{"compound": "ordered Ta0.5Nb0.5Al3", "space_group": "Cmmm, no. 65", "system": "Nb(Ta) (q = 0) defect, 32-atom supercell at -0.75% (010) epitaxial strain, {001} in tetragonal indexing", "method": "r2SCAN+SOC", "density of states within about 0.4 eV of the Fermi level [states/eV per atom]": 0.133}
{"compound": "Zn3SSe2", "space_group": "Cmc21", "system": "(100) surface, 17.6 Å film", "method": "HSE06@PBE", "calculated smallest direct gap [eV]": 3.015}